At the HSE06 on r²SCAN geometries level, a Zn atom (bonded to 3 O; to 4 O without the defect; 2.48 Å from the defect) at an O vacancy holding two H (charge +2; as one H on metal and a hydroxyl; the missing O was bonded to 1 In, 1 Ga and 1 Zn; nearest metals In at 2.0 Å, Ga at 2.0 Å, Zn at 2.5 Å, Zn at 2.9 Å and Ga at 2.9 Å) in amorphous InGaZnO4 (cooled at 3 K/ps) (remark: such values missed their lab check; a learned potential made the glass) shows an electric quadrupole interaction constant C_Q(⁶⁷Zn) of 59.2 MHz. According to HSE06 on r²SCAN geometries, a Zn atom (bonded to 4 O; 2.49 Å from the defect) at interstitial H (charge +1; as a hydroxyl; nearest metals Zn at 2.2 Å, Zn at 2.4 Å, Ga at 2.4 Å, Zn at 2.5 Å and Zn at 2.5 Å) in amorphous In-Ga-Zn-O (In:Ga:Zn = 1:3:2) (remark: such values missed their lab check; a learned potential made the glass) has an electric quadrupole interaction constant C_Q(⁶⁷Zn) of 26.4 MHz. At the r²SCAN level, a Zn atom (bonded to 3 O and 1 H; to 4 O without the defect; 1.84 Å from the defect) at an O vacancy holding two H (charge 0; as two H on metals; the missing O was bonded to 1 Ga and 3 Zn; nearest metals Ga at 1.9 Å, Zn at 2.0 Å, Zn at 2.0 Å, Zn at 2.3 Å and Ga at 3.4 Å) in amorphous In-Ga-Zn-O (In:Ga:Zn = 1:3:6) (remark: such values missed their lab check; a learned potential made the glass; the sign means little, as η is near 1) shows an electric quadrupole interaction constant C_Q(⁶⁷Zn) of -23.8 MHz and a η<sub>Q</sub> of 0.91. At the HSE06 on r²SCAN geometries level, a Zn atom (bonded to 5 O; 3.70 Å from the defect) at an O vacancy (charge +2; the missing O was bonded to 1 In, 1 Ga and 2 Zn; nearest metals In at 2.2 Å, Zn at 2.6 Å, Zn at 2.8 Å, Ga at 2.9 Å and Zn at 3.0 Å) in amorphous In-Ga-Zn-O (In:Ga:Zn = 5:1:6) (remark: such values missed their lab check; a learned potential made the glass; the structure isn't a minimum in HSE06) shows an electric quadrupole interaction constant C_Q(⁶⁷Zn) of 13.9 MHz. At the r²SCAN level, a Zn atom (neighbours O at 1.87, 2.02 and 2.31 Å; H at 1.60 Å; nearest metal Zn at 2.88 Å; 1.6 Å from the defect) at an O vacancy holding one H (charge +1; as H on metal; the missing O was bonded to 3 In and 1 Zn; nearest metals Zn at 1.8 Å, In at 2.2 Å, In at 2.3 Å, In at 2.5 Å and In at 3.6 Å) in amorphous In-Ga-Zn-O (In:Ga:Zn = 5:1:3) (remark: such values missed their lab check; a learned potential made the glass) shows an electric quadrupole interaction constant C_Q(⁶⁷Zn) of 38.4 MHz and a η<sub>Q</sub> of 0.71. According to r²SCAN with semicore states, a Zn atom (bonded to 4 O at 1.96 to 2.05 Å) in amorphous GaZnO_x (Ga/Zn = 1/1) (defect-free, quenched sample 1) (remark: such values missed their lab check; a learned potential made the glass) has an electric quadrupole interaction constant C_Q(⁶⁷Zn) of 22.2 MHz. According to r²SCAN with semicore states, a Zn atom (bonded to 5 O at 1.92 to 2.30 Å) in amorphous GaZnO_x (Ga/Zn = 1/2) (defect-free, quenched sample 2) (remark: such values missed their lab check; a learned potential made the glass; the sign means little, as η is near 1) has an electric quadrupole interaction constant C_Q(⁶⁷Zn) of 15.0 MHz. According to r²SCAN, a Zn atom (bonded to 4 O at 1.92 to 2.06 Å) in amorphous In-Zn oxide (In:Zn = 1:3) (defect-free, quenched sample 1) (remark: such values missed their lab check; a learned potential made the glass) has an electric quadrupole interaction constant C_Q(⁶⁷Zn) of 14.6 MHz and a η<sub>Q</sub> of 0.85.